Calculated properties

Calculations on monoclinic RbPd$_{2}$O$_{4}$ (rubidium palladium oxide) in P2/m, No. 10 with r²SCAN yield a calculated least direct gap of 1.31 eV.
With r2SCAN+rVV10, we obtain for monoclinic SnHPO$_{3}$ in Cc, No. 9 a net moment of 0.0 μB/atom.
With r2SCANh, we obtain for tetragonal Tl$_{2}$CoPdF$_{6}$ (thallium cobalt palladium fluoride) in P4/mmm, No. 123 an energy of formation of -2.0 eV/atom.
Experiment gives Ti2MgO5 (Cmcm) a band gap of 3.6 eV (298 K). With r²SCAN, we obtain for karrooite (Ti$_{2}$MgO$_{5}$) a calculated least direct gap of 3.30 eV.